First-principles data

We ran HSE06 on NaMnO2 (space group P2/c) and found that its magnetic moment is 0.00 μ_B/atom.

We ran HSE12s on trigonal O3 Tb2 (space group P-3m1, No. 164) ((0001) plane strained biaxially by +2%) and found that its magnetic moment is 2.40 μ_B/atom.